Task: estimate the MACE-MPA-0 (machine-learned potential) result for Cu2CdSnSTe3 (Cm) (at 0.5 GPa).
Answer: lowest q = 0 optical phonon frequency ν_opt (minus sign if imaginary) 44.67 cm^-1

Task: estimate the HSE06 result for ordered Mg0.75Cd0.25S (P-4m2).
Answer: atomic volume 23 Å³/atom

Task: estimate the N12 result for RhTeS2 (C2/m) (+2.4% biaxial strain in the (001) plane, other dimensions held).
Answer: mean density of states in a window of roughly ±0.2 eV centred on E_F 0.331 states/eV per atom, mean Fermi speed 5.550 10⁵ m/s, energy difference ΔE with respect to the unstrained lattice 13.13 meV per atom and average in-plane stress (tensile positive) 4.417 GPa

Q: What does HISS+SOC give for Cu4PtLa (P-6m2)?
A: The atomic volume is 17 Å³/atom.

Q: What does r2SCAN give for ordered Ga0.25Al0.75N (P3m1)?
A: The atomic volume is 11 Å³/atom.

Q: What does PBEsol give for La2MgSiO6 (R-3)?
A: The atomic volume is 11 Å³/atom.

Q: What does r2SCAN give for Hf4N (Pm-3m) (-1.5% uniaxial strain along [001])?
A: The mean density of states in a window of roughly ±0.2 eV centred on E_F is 0.844 states/eV per atom, the energy difference ΔE with respect to the unstrained lattice is 2.300 meV per atom and the axial stress under uniaxial loading (tensile positive) is -2.669 GPa.

Q: What does BEEF-vdW give for InGeTe2 (R-3m)?
A: The mean density of states in a window of roughly ±0.2 eV centred on E_F is 0.477 states/eV per atom and the mean Fermi speed is 6.584 10⁵ m/s.

Q: What does HSE06 give for Ti2GaN (R-3m) (+0.75% shear strain between [1-100] and [0001])?
A: The mean density of states in a window of roughly ±0.2 eV centred on E_F is 0.290 states/eV per atom, the mean Fermi speed is 4.333 10⁵ m/s, the energy difference ΔE with respect to the unstrained lattice is 0.229 meV per atom and the stress in shear is 0.760 GPa.

Q: What does r2SCAN give for ScY2CuN (P4/mmm)?
A: The atomic volume is 20 Å³/atom.

Q: What does rVV10 give for Sc4SSeTe4 (Pm)?
A: The lowest q = 0 optical phonon frequency ν_opt (minus sign if imaginary) is 56.60 cm^-1.

Q: What does optPBE-vdW give for Na2Hg2TeSe (C2/m)?
A: The formation enthalpy is -0.5 eV/atom.

Task: estimate the HSE06 result for Bi2Sr2O2Te3 (C2/m).
Answer: formation enthalpy -1.4 eV/atom

Q: What does HSE06 give for HfSn2F8 (C2/m)?
A: The calculated energy band gap is 5.1 eV.

Q: What does PET-OMAD-S (machine-learned potential) give for RuW2Ta (F-43m) (remark: without LO-TO splitting)?
A: The top zone-centre optical mode is 201 cm^-1.

Task: estimate the DD-RSH-CAM result for HgCN2 (P21/c) (-2.4% uniaxial strain along [001]).
Answer: calculated minimum direct band gap 4.146 eV